Relaxed structures from a DFT study of In at the coincidence interface of Ru(0001) with Ti-terminated TiN(111)

They can include metastable forms and reference structures, such as a clean host or a free molecule. Learned potentials proposed many of the starting structures, and made any amorphous part.

A periodic cell (InN39Ru95Ti52), relaxed in r2SCAN with the first 42 atoms held:
187
Lattice="10.8172 0 0 -5.4086 9.368 0 5.4086 -3.1227 22.3658" pbc="T T T"
N 11.245 -1.65 18.346
N 12.058 1.209 18.323
N 4.123 1.935 18.346
N 9.988 3.342 18.346
N 8.332 -2.351 18.398
N 14.12 -0.964 18.357
N 6.186 -0.238 18.398
N 9.146 0.509 18.357
N 7.038 2.648 18.37
N 2.091 4.081 18.357
N 4.997 4.837 18.37
N 7.913 5.509 18.37
N 0.021 6.216 18.398
Ti 4.906 -1.505 19.528
Ti 7.875 -0.608 19.528
Ti 10.822 0.037 19.503
Ti 2.873 0.724 19.503
Ti 5.772 1.468 19.542
Ti 11.661 2.865 19.503
Ti 6.649 4.332 19.535
Ti 9.567 5.004 19.542
Ti 1.758 5.74 19.528
Ti 4.608 6.523 19.542
Ti 12.869 -2.195 19.551
Ti 8.705 2.208 19.551
Ti 3.782 3.613 19.551
Ru 5.323 3.512 21.736
Ru 8.022 3.593 21.736
Ru 6.603 5.89 21.736
Ru 10.685 -1.152 21.754
Ru 13.416 -1.059 21.762
Ru 3.972 1.2 21.754
Ru 6.758 1.179 21.762
Ru 9.415 1.167 21.762
Ru 12.058 1.209 21.77
Ru 2.526 3.518 21.762
Ru 10.7 3.578 21.754
Ru 3.865 5.813 21.762
Ru 9.325 6.002 21.762
Ru 8.022 -1.197 21.864
Ru 5.342 -1.083 21.864
Ru 1.175 5.907 21.864
Ru 5.279 0.404 1.525
Ru 7.976 0.434 1.526
Ru 3.953 2.761 1.543
Ru 6.64 2.765 1.53
Ru 9.36 2.781 1.545
Ru -0.081 5.106 1.53
Ru 2.614 5.13 1.529
Ru 5.299 5.125 1.515
Ru 8.013 5.105 1.516
Ru -1.456 7.426 1.528
Ru 1.242 7.454 1.503
Ru 3.936 7.481 1.529
Ru 6.639 7.452 1.545
Ru 2.591 0.399 1.578
Ru 10.684 0.445 1.58
Ru 1.268 2.782 1.582
Ru 3.955 -0.378 3.645
Ru 6.645 -0.363 3.647
Ru 9.335 -0.355 3.645
Ru 5.304 1.976 3.637
Ru 7.998 1.99 3.636
Ru -1.453 4.342 3.647
Ru 3.953 4.334 3.643
Ru 6.651 4.333 3.631
Ru -2.811 6.666 3.636
Ru -0.101 6.67 3.646
Ru 2.592 6.678 3.644
Ru 5.285 6.674 3.638
Ru 1.234 -0.363 3.663
Ru -0.11 2.001 3.663
Ru 2.605 1.985 3.662
Ru 1.256 4.348 3.652
Ru 2.6 0.412 5.781
Ru 5.303 0.412 5.798
Ru 7.998 0.424 5.795
Ru 10.698 0.431 5.78
Ru 1.255 2.777 5.787
Ru 3.961 2.771 5.79
Ru 6.656 2.774 5.808
Ru 9.361 2.793 5.785
Ru -0.114 5.114 5.826
Ru 2.613 5.108 5.822
Ru 5.294 5.111 5.795
Ru 8.008 5.117 5.795
Ru -1.466 7.442 5.814
Ru 3.942 7.448 5.816
Ru 6.639 7.436 5.799
Ru 1.245 7.459 5.826
Ru 3.948 -0.367 7.905
Ru 12.039 -0.368 7.87
Ru 9.346 -0.349 7.902
Ru 2.62 1.969 7.862
Ru 5.3 1.958 7.863
Ru 8.049 1.992 7.854
Ru 10.713 2.013 7.865
Ru 1.259 4.328 7.911
Ru 3.971 4.299 7.94
Ru 6.659 4.359 7.882
Ru -0.113 6.677 7.937
Ru 2.598 6.656 7.94
Ru 5.284 6.652 7.917
Ru 7.98 6.671 7.92
Ru 6.658 -0.335 7.96
Ru 9.342 4.347 7.951
Ru 10.693 0.486 9.944
Ru 2.565 0.377 9.958
Ru 1.312 2.744 9.951
Ru 5.255 0.299 10.121
Ru 8.068 0.379 10.101
Ru 3.928 2.666 10.073
In 6.722 2.753 10.104
Ru 9.539 2.844 10.105
Ru -0.046 5.146 10.064
Ru 2.61 5.067 10.08
Ru 5.258 5.13 10.114
Ru 8.023 5.2 10.115
Ru -1.49 7.451 10.065
Ru 1.251 7.457 10.058
Ru 3.899 7.478 10.059
Ru 6.557 7.475 10.059
Ti 5.015 -1.441 12.34
Ti 7.878 -0.742 12.334
Ti 10.821 -0.09 12.296
Ti 2.975 0.794 12.31
Ti 8.705 2.141 12.306
Ti 0.737 2.928 12.313
Ti 3.738 3.657 12.3
Ti 9.515 5.054 12.295
Ti 1.637 5.795 12.337
Ti 4.582 6.466 12.3
Ti 7.53 7.213 12.3
Ti 5.797 1.431 12.365
Ti 6.635 4.393 12.355
N 12.511 -0.463 13.439
N 10.375 1.652 13.438
N 2.46 2.447 13.442
N 9.557 -1.209 13.482
N 4.577 0.246 13.506
N 7.46 0.943 13.504
N 5.385 3.155 13.477
N 8.301 3.831 13.479
N 0.39 4.581 13.483
N 3.306 5.321 13.496
N 6.256 6.029 13.483
N -1.645 6.729 13.497
N 1.238 7.45 13.521
Ti 12.057 1.208 14.638
Ti 11.236 -1.67 14.675
Ti 3.326 -0.95 14.673
Ti 6.223 -0.244 14.697
Ti 9.139 0.481 14.669
Ti 4.141 1.948 14.68
Ti 7.046 2.644 14.686
Ti 9.968 3.364 14.675
Ti 2.067 4.096 14.672
Ti 4.979 4.826 14.684
Ti 7.917 5.533 14.688
Ti 0 6.241 14.69
Ti 2.907 6.985 14.69
N 12.899 -2.155 15.918
N 4.983 -1.44 15.943
N 7.893 -0.713 15.943
N 10.811 0.009 15.901
N 2.901 0.733 15.904
N 5.805 1.454 15.929
N 8.719 2.163 15.914
N 11.637 2.889 15.902
N 3.732 3.624 15.919
N 6.647 4.333 15.923
N 9.564 5.041 15.929
N 1.659 5.775 15.941
N 4.577 6.503 15.928
Ti 6.649 -1.915 17.202
Ti 9.563 -1.188 17.172
Ti 12.484 -0.47 17.154
Ti 4.562 0.248 17.173
Ti 7.471 0.97 17.166
Ti 10.39 1.679 17.153
Ti 2.479 2.418 17.156
Ti 5.384 3.139 17.164
Ti 8.314 3.832 17.16
Ti 0.411 4.568 17.172
Ti 3.326 5.302 17.167
Ti 6.247 6.023 17.16
Ti 9.15 6.723 17.169

A periodic cell (InN39Ru95Ti52), relaxed in r2SCAN with the first 42 atoms held:
187
Lattice="10.8172 0 0 -5.4086 9.368 0 5.4086 -3.1227 22.3658" pbc="T T T"
N 11.245 -1.65 18.346
N 12.058 1.209 18.323
N 4.123 1.935 18.346
N 9.988 3.342 18.346
N 8.332 -2.351 18.398
N 14.12 -0.964 18.357
N 6.186 -0.238 18.398
N 9.146 0.509 18.357
N 7.038 2.648 18.37
N 2.091 4.081 18.357
N 4.997 4.837 18.37
N 7.913 5.509 18.37
N 0.021 6.216 18.398
Ti 4.906 -1.505 19.528
Ti 7.875 -0.608 19.528
Ti 10.822 0.037 19.503
Ti 2.873 0.724 19.503
Ti 5.772 1.468 19.542
Ti 11.661 2.865 19.503
Ti 6.649 4.332 19.535
Ti 9.567 5.004 19.542
Ti 1.758 5.74 19.528
Ti 4.608 6.523 19.542
Ti 12.869 -2.195 19.551
Ti 8.705 2.208 19.551
Ti 3.782 3.613 19.551
Ru 5.323 3.512 21.736
Ru 8.022 3.593 21.736
Ru 6.603 5.89 21.736
Ru 10.685 -1.152 21.754
Ru 13.416 -1.059 21.762
Ru 3.972 1.2 21.754
Ru 6.758 1.179 21.762
Ru 9.415 1.167 21.762
Ru 12.058 1.209 21.77
Ru 2.526 3.518 21.762
Ru 10.7 3.578 21.754
Ru 3.865 5.813 21.762
Ru 9.325 6.002 21.762
Ru 8.022 -1.197 21.864
Ru 5.342 -1.083 21.864
Ru 1.175 5.907 21.864
Ru 5.278 0.407 1.526
Ru 7.977 0.438 1.542
Ru 3.953 2.763 1.547
Ru 6.639 2.766 1.515
Ru 9.359 2.783 1.545
Ru -0.082 5.107 1.528
Ru 2.613 5.133 1.529
Ru 5.297 5.125 1.518
Ru 8.01 5.106 1.517
Ru -1.459 7.428 1.525
Ru 1.24 7.455 1.498
Ru 3.935 7.483 1.527
Ru 6.637 7.454 1.545
Ru 2.589 0.401 1.58
Ru 10.684 0.446 1.581
Ru 1.266 2.783 1.584
Ru 3.949 -0.371 3.646
Ru 6.643 -0.358 3.637
Ru 9.333 -0.349 3.645
Ru 5.301 1.981 3.643
Ru 7.995 1.999 3.638
Ru -1.457 4.346 3.638
Ru 3.95 4.337 3.642
Ru 6.646 4.336 3.635
Ru -2.817 6.667 3.636
Ru -0.104 6.67 3.638
Ru 2.591 6.681 3.646
Ru 5.287 6.673 3.64
Ru 1.234 -0.359 3.665
Ru -0.113 2.005 3.669
Ru 2.606 1.989 3.669
Ru 1.256 4.349 3.653
Ru 2.596 0.419 5.785
Ru 5.294 0.434 5.796
Ru 7.995 0.44 5.809
Ru 10.701 0.443 5.776
Ru 1.243 2.777 5.795
Ru 3.973 2.768 5.813
Ru 6.644 2.786 5.792
Ru 9.358 2.801 5.785
Ru -0.114 5.122 5.813
Ru 2.605 5.122 5.821
Ru 5.3 5.109 5.816
Ru 7.992 5.118 5.81
Ru -1.472 7.443 5.808
Ru 1.24 7.448 5.793
Ru 3.939 7.445 5.8
Ru 6.635 7.442 5.803
Ru 3.943 -0.366 7.891
Ru 6.634 -0.37 7.868
Ru 9.369 -0.353 7.855
Ru 12.032 -0.36 7.865
Ru 2.619 1.977 7.872
Ru 5.334 1.975 7.936
Ru 8.025 2.048 7.866
Ru 10.694 2.019 7.896
Ru 1.255 4.335 7.905
Ru 3.955 4.308 7.926
Ru 6.647 4.331 7.947
Ru 9.347 4.359 7.925
Ru -0.12 6.684 7.927
Ru 5.276 6.664 7.927
Ru 7.97 6.681 7.928
Ru 2.588 6.678 7.955
Ru 2.565 0.38 9.935
Ru 10.777 0.504 10.007
Ru 1.31 2.766 9.959
Ru -0.035 5.154 10.046
Ru 5.221 0.351 10.088
In 8.013 0.514 10.081
Ru 3.98 2.659 10.067
Ru 6.645 2.84 10.117
Ru 9.485 2.926 10.107
Ru 2.6 5.099 10.068
Ru 5.278 5.092 10.083
Ru 7.978 5.152 10.089
Ru 1.207 7.404 10.079
Ru 3.902 7.44 10.104
Ru -1.481 7.46 10.073
Ru 6.528 7.502 10.067
Ti 5.013 -1.424 12.339
Ti 10.821 -0.102 12.326
Ti 2.979 0.794 12.297
Ti 5.819 1.503 12.292
Ti 8.706 2.185 12.335
Ti 0.723 2.918 12.306
Ti 3.73 3.655 12.292
Ti 6.649 4.339 12.313
Ti 9.524 5.063 12.287
Ti 1.639 5.79 12.335
Ti 4.595 6.443 12.3
Ti 7.528 7.194 12.29
Ti 7.892 -0.806 12.426
N 12.516 -0.47 13.436
N 2.459 2.44 13.437
N 9.563 -1.229 13.506
N 4.583 0.26 13.485
N 7.459 0.941 13.482
N 10.378 1.646 13.453
N 5.384 3.153 13.472
N 8.305 3.84 13.477
N 0.391 4.58 13.48
N 3.31 5.31 13.499
N 6.265 6.014 13.474
N -1.645 6.73 13.495
N 1.237 7.443 13.533
Ti 12.056 1.208 14.64
Ti 11.232 -1.681 14.679
Ti 3.324 -0.954 14.668
Ti 6.223 -0.229 14.691
Ti 9.14 0.486 14.681
Ti 4.142 1.938 14.673
Ti 7.051 2.629 14.677
Ti 9.974 3.366 14.681
Ti 2.069 4.088 14.669
Ti 4.986 4.822 14.686
Ti 7.916 5.525 14.682
Ti 0.002 6.246 14.687
Ti 2.908 6.967 14.711
N 12.902 -2.158 15.916
N 4.984 -1.437 15.94
N 7.892 -0.712 15.945
N 10.814 0.005 15.904
N 2.903 0.732 15.901
N 5.804 1.453 15.927
N 8.719 2.163 15.916
N 11.64 2.886 15.902
N 3.734 3.619 15.915
N 6.651 4.33 15.921
N 9.565 5.043 15.929
N 1.657 5.769 15.944
N 4.581 6.495 15.933
Ti 6.647 -1.913 17.204
Ti 9.564 -1.188 17.174
Ti 12.485 -0.47 17.154
Ti 4.561 0.246 17.17
Ti 7.469 0.971 17.169
Ti 10.391 1.678 17.154
Ti 2.481 2.418 17.155
Ti 5.384 3.138 17.161
Ti 8.312 3.831 17.158
Ti 0.413 4.567 17.171
Ti 3.329 5.299 17.166
Ti 6.249 6.023 17.162
Ti 9.151 6.721 17.166

A periodic cell (InN39Ru95Ti52), relaxed in r2SCAN with the first 42 atoms held:
187
Lattice="10.8172 0 0 -5.4086 9.368 0 5.4086 -3.1227 22.3658" pbc="T T T"
N 11.245 -1.65 18.346
N 12.058 1.209 18.323
N 4.123 1.935 18.346
N 9.988 3.342 18.346
N 8.332 -2.351 18.398
N 14.12 -0.964 18.357
N 6.186 -0.238 18.398
N 9.146 0.509 18.357
N 7.038 2.648 18.37
N 2.091 4.081 18.357
N 4.997 4.837 18.37
N 7.913 5.509 18.37
N 0.021 6.216 18.398
Ti 4.906 -1.505 19.528
Ti 7.875 -0.608 19.528
Ti 10.822 0.037 19.503
Ti 2.873 0.724 19.503
Ti 5.772 1.468 19.542
Ti 11.661 2.865 19.503
Ti 6.649 4.332 19.535
Ti 9.567 5.004 19.542
Ti 1.758 5.74 19.528
Ti 4.608 6.523 19.542
Ti 12.869 -2.195 19.551
Ti 8.705 2.208 19.551
Ti 3.782 3.613 19.551
Ru 5.323 3.512 21.736
Ru 8.022 3.593 21.736
Ru 6.603 5.89 21.736
Ru 10.685 -1.152 21.754
Ru 13.416 -1.059 21.762
Ru 3.972 1.2 21.754
Ru 6.758 1.179 21.762
Ru 9.415 1.167 21.762
Ru 12.058 1.209 21.77
Ru 2.526 3.518 21.762
Ru 10.7 3.578 21.754
Ru 3.865 5.813 21.762
Ru 9.325 6.002 21.762
Ru 8.022 -1.197 21.864
Ru 5.342 -1.083 21.864
Ru 1.175 5.907 21.864
Ru 5.277 0.407 1.526
Ru 7.975 0.438 1.527
Ru 3.951 2.762 1.546
Ru 6.637 2.767 1.516
Ru 9.357 2.783 1.547
Ru -0.083 5.108 1.526
Ru 2.612 5.131 1.526
Ru 5.297 5.125 1.516
Ru 8.008 5.106 1.518
Ru -1.46 7.428 1.526
Ru 1.239 7.456 1.515
Ru 3.933 7.484 1.527
Ru 6.636 7.454 1.547
Ru 2.59 0.4 1.582
Ru 10.681 0.445 1.583
Ru 1.265 2.784 1.583
Ru 6.64 -0.355 3.639
Ru 5.298 1.982 3.637
Ru 7.993 1.997 3.636
Ru -1.461 4.34 3.638
Ru 3.951 4.334 3.636
Ru 6.646 4.333 3.634
Ru -2.821 6.668 3.636
Ru -0.109 6.673 3.64
Ru 2.59 6.681 3.638
Ru 5.285 6.675 3.638
Ru 1.23 -0.359 3.669
Ru 3.949 -0.372 3.655
Ru 9.33 -0.346 3.655
Ru -0.117 2.002 3.668
Ru 2.601 1.986 3.668
Ru 1.252 4.349 3.655
Ru 2.596 0.417 5.795
Ru 5.291 0.432 5.798
Ru 7.999 0.45 5.798
Ru 10.685 0.43 5.795
Ru 1.243 2.788 5.794
Ru 3.963 2.772 5.803
Ru 6.648 2.78 5.811
Ru 9.339 2.793 5.802
Ru -0.116 5.114 5.798
Ru 2.603 5.103 5.797
Ru 5.296 5.109 5.811
Ru 7.989 5.115 5.81
Ru 6.632 7.438 5.802
Ru -1.486 7.45 5.798
Ru 1.236 7.457 5.814
Ru 3.941 7.458 5.798
Ru 3.941 -0.371 7.922
Ru 12.029 -0.362 7.871
Ru 6.655 -0.322 7.883
Ru 9.328 -0.342 7.922
Ru 2.607 1.98 7.87
Ru 5.316 1.984 7.92
Ru 8.011 2.016 7.92
Ru 10.7 2.016 7.87
Ru 1.252 4.347 7.919
Ru 3.951 4.31 7.92
Ru 9.343 4.361 7.919
Ru -0.148 6.675 7.883
Ru 2.604 6.651 7.883
Ru 5.271 6.659 7.92
Ru 7.967 6.678 7.922
Ru 6.644 4.334 7.957
Ru 1.286 2.759 9.948
Ru 2.541 0.394 9.952
Ru 10.682 0.49 9.954
Ru 5.238 0.425 10.076
Ru 8.067 0.519 10.115
Ru 3.967 2.669 10.057
Ru 6.681 2.765 10.089
Ru 9.422 2.852 10.058
Ru 2.623 5.005 10.118
Ru -0.088 5.074 10.074
Ru 5.262 5.086 10.087
Ru 7.983 5.153 10.088
Ru -1.587 7.483 10.119
In 1.234 7.457 10.112
Ru 3.958 7.502 10.074
Ru 6.537 7.483 10.058
Ti 10.826 -0.096 12.301
Ti 2.992 0.787 12.3
Ti 5.844 1.485 12.293
Ti 8.697 2.147 12.305
Ti 0.734 2.93 12.3
Ti 3.741 3.653 12.306
Ti 6.653 4.332 12.296
Ti 9.521 5.053 12.295
Ti 4.592 6.454 12.296
Ti 7.52 7.193 12.306
Ti 4.977 -1.424 12.373
Ti 7.915 -0.713 12.372
Ti 1.654 5.759 12.372
N 12.516 -0.467 13.435
N 10.383 1.65 13.435
N 2.466 2.439 13.434
N 9.568 -1.213 13.493
N 4.587 0.261 13.494
N 7.471 0.953 13.505
N 5.394 3.151 13.472
N 8.301 3.831 13.472
N 0.39 4.577 13.493
N 3.316 5.311 13.505
N 6.258 6.008 13.471
N -1.651 6.728 13.505
N 1.243 7.454 13.511
Ti 12.06 1.208 14.632
Ti 11.237 -1.674 14.677
Ti 3.318 -0.95 14.682
Ti 6.227 -0.242 14.689
Ti 9.154 0.49 14.683
Ti 4.149 1.936 14.676
Ti 7.052 2.643 14.686
Ti 9.975 3.361 14.676
Ti 2.073 4.085 14.681
Ti 4.987 4.827 14.687
Ti 7.911 5.524 14.686
Ti 0.007 6.249 14.688
Ti 2.903 6.985 14.689
N 12.899 -2.159 15.918
N 4.986 -1.438 15.942
N 7.895 -0.711 15.942
N 10.818 0.007 15.902
N 2.903 0.734 15.902
N 5.807 1.452 15.926
N 8.722 2.164 15.917
N 11.639 2.884 15.902
N 3.737 3.619 15.917
N 6.65 4.331 15.922
N 9.566 5.04 15.926
N 1.662 5.774 15.942
N 4.579 6.501 15.927
Ti 6.65 -1.914 17.203
Ti 9.564 -1.189 17.171
Ti 12.484 -0.47 17.152
Ti 4.564 0.247 17.171
Ti 7.471 0.971 17.166
Ti 10.392 1.679 17.152
Ti 2.482 2.417 17.153
Ti 5.385 3.139 17.161
Ti 8.315 3.831 17.16
Ti 0.412 4.567 17.171
Ti 3.329 5.301 17.166
Ti 6.251 6.023 17.16
Ti 9.15 6.721 17.167

A periodic cell (InN39Ru95Ti52), relaxed in r2SCAN with the first 42 atoms held:
187
Lattice="10.8172 0 0 -5.4086 9.368 0 5.4086 -3.1227 22.3658" pbc="T T T"
N 11.245 -1.65 18.346
N 12.058 1.209 18.323
N 4.123 1.935 18.346
N 9.988 3.342 18.346
N 8.332 -2.351 18.398
N 14.12 -0.964 18.357
N 6.186 -0.238 18.398
N 9.146 0.509 18.357
N 7.038 2.648 18.37
N 2.091 4.081 18.357
N 4.997 4.837 18.37
N 7.913 5.509 18.37
N 0.021 6.216 18.398
Ti 4.906 -1.505 19.528
Ti 7.875 -0.608 19.528
Ti 10.822 0.037 19.503
Ti 2.873 0.724 19.503
Ti 5.772 1.468 19.542
Ti 11.661 2.865 19.503
Ti 6.649 4.332 19.535
Ti 9.567 5.004 19.542
Ti 1.758 5.74 19.528
Ti 4.608 6.523 19.542
Ti 12.869 -2.195 19.551
Ti 8.705 2.208 19.551
Ti 3.782 3.613 19.551
Ru 5.323 3.512 21.736
Ru 8.022 3.593 21.736
Ru 6.603 5.89 21.736
Ru 10.685 -1.152 21.754
Ru 13.416 -1.059 21.762
Ru 3.972 1.2 21.754
Ru 6.758 1.179 21.762
Ru 9.415 1.167 21.762
Ru 12.058 1.209 21.77
Ru 2.526 3.518 21.762
Ru 10.7 3.578 21.754
Ru 3.865 5.813 21.762
Ru 9.325 6.002 21.762
Ru 8.022 -1.197 21.864
Ru 5.342 -1.083 21.864
Ru 1.175 5.907 21.864
Ru 5.273 0.406 1.531
Ru 7.968 0.435 1.524
Ru 3.946 2.762 1.548
Ru 6.632 2.764 1.518
Ru 9.351 2.782 1.544
Ru -0.089 5.107 1.526
Ru 2.607 5.131 1.526
Ru 5.292 5.124 1.516
Ru 8.004 5.105 1.517
Ru -1.464 7.428 1.528
Ru 1.234 7.455 1.498
Ru 3.929 7.481 1.543
Ru 6.631 7.452 1.545
Ru 2.583 0.4 1.583
Ru 10.678 0.444 1.58
Ru 1.261 2.781 1.581
Ru 6.628 -0.358 3.648
Ru 9.318 -0.347 3.645
Ru 5.289 1.978 3.646
Ru 7.98 1.994 3.634
Ru -1.471 4.342 3.637
Ru 1.242 4.344 3.646
Ru 3.94 4.332 3.645
Ru 6.638 4.328 3.632
Ru -2.827 6.668 3.638
Ru -0.12 6.672 3.641
Ru 2.576 6.681 3.635
Ru 5.277 6.671 3.641
Ru 1.22 -0.36 3.667
Ru 3.942 -0.371 3.651
Ru -0.126 2.004 3.664
Ru 2.595 1.984 3.671
Ru 2.571 0.409 5.796
Ru 5.289 0.422 5.829
Ru 7.966 0.446 5.793
Ru 10.683 0.435 5.773
Ru 1.228 2.78 5.786
Ru 3.947 2.775 5.816
Ru 6.636 2.78 5.812
Ru 9.323 2.792 5.801
Ru -0.133 5.12 5.805
Ru 2.587 5.103 5.794
Ru 5.281 5.093 5.794
Ru 7.974 5.116 5.808
Ru -1.49 7.447 5.814
Ru 6.625 7.445 5.791
Ru 1.211 7.462 5.795
Ru 3.917 7.456 5.81
Ru 3.914 -0.36 7.915
Ru 11.993 -0.367 7.885
Ru 9.317 -0.31 7.862
Ru 2.59 1.968 7.871
Ru 5.298 1.983 7.931
Ru 7.994 2.011 7.914
Ru 10.677 2.014 7.856
Ru 1.233 4.336 7.894
Ru 3.932 4.321 7.948
Ru 9.321 4.36 7.923
Ru 2.539 6.641 7.863
Ru 5.267 6.633 7.864
Ru -0.145 6.679 7.929
Ru 7.946 6.68 7.919
Ru 6.646 -0.356 7.963
Ru 6.622 4.334 7.95
Ru 1.266 2.745 9.922
Ru 2.503 0.38 9.973
Ru 10.679 0.557 10
Ru -0.067 5.139 10.049
Ru 5.265 0.349 10.075
Ru 7.937 0.527 10.11
Ru 3.936 2.67 10.063
Ru 6.679 2.786 10.089
Ru 9.391 2.842 10.059
Ru 2.538 4.981 10.133
Ru 5.267 5.023 10.133
Ru 7.943 5.155 10.087
Ru -1.524 7.463 10.062
Ru 1.111 7.455 10.094
In 3.844 7.485 10.079
Ru 6.578 7.471 10.066
Ti 5.02 -1.42 12.344
Ti 10.863 -0.079 12.319
Ti 2.998 0.802 12.307
Ti 5.847 1.488 12.29
Ti 8.709 2.147 12.302
Ti 0.746 2.936 12.291
Ti 3.752 3.655 12.308
Ti 6.667 4.318 12.309
Ti 9.527 5.052 12.28
Ti 1.647 5.81 12.332
Ti 7.539 7.199 12.299
Ti 7.873 -0.71 12.357
Ti 4.642 6.398 12.397
N 12.535 -0.464 13.445
N 10.395 1.655 13.44
N 2.471 2.449 13.436
N 9.572 -1.209 13.465
N 4.596 0.262 13.487
N 7.472 0.952 13.506
N 5.401 3.145 13.479
N 8.316 3.827 13.47
N 0.4 4.588 13.476
N 3.316 5.312 13.511
N 6.283 6.004 13.487
N -1.634 6.726 13.492
N 1.243 7.462 13.525
Ti 12.069 1.215 14.639
Ti 11.242 -1.67 14.682
Ti 3.333 -0.951 14.672
Ti 6.226 -0.231 14.695
Ti 9.161 0.474 14.664
Ti 4.157 1.936 14.679
Ti 7.059 2.639 14.687
Ti 9.981 3.363 14.674
Ti 2.082 4.102 14.669
Ti 4.998 4.815 14.704
Ti 7.918 5.524 14.681
Ti 0.005 6.248 14.683
Ti 2.914 6.991 14.695
N 12.908 -2.158 15.916
N 4.99 -1.437 15.941
N 7.9 -0.709 15.94
N 10.82 0.008 15.903
N 2.91 0.733 15.902
N 5.811 1.454 15.93
N 8.73 2.162 15.912
N 11.645 2.889 15.9
N 3.737 3.618 15.92
N 6.66 4.328 15.929
N 9.573 5.04 15.925
N 1.664 5.777 15.94
N 4.584 6.501 15.931
Ti 6.651 -1.915 17.201
Ti 9.566 -1.187 17.173
Ti 12.488 -0.468 17.154
Ti 4.564 0.247 17.172
Ti 7.475 0.97 17.163
Ti 10.393 1.679 17.152
Ti 2.483 2.418 17.155
Ti 5.388 3.138 17.162
Ti 8.318 3.833 17.16
Ti 0.416 4.566 17.17
Ti 3.331 5.302 17.168
Ti 6.253 6.024 17.161
Ti 9.155 6.721 17.168
